How well do first-principles methods describe half-Heusler YbPtBi?

Lattice constant a: calculated: r2SCAN 6.709 Å | experiment: 6.595 Å (MgAgAs type)